Simulation summary

Ca2SnO2 (P4/nmm) / r2SCAN+rVV10 / volume: 16.9 Å³/atom
CaSn2Bi (Cmcm) / r2SCAN+rVV10 / volume: 28.7 Å³/atom
V7SiO20 (P-1) / r2SCANh / volume: 13.8 Å³/atom
Ca-Ir-Cu compound Ca2IrCu (R3m) / r2SCAN+rVV10 / volume: 26.7 Å³/atom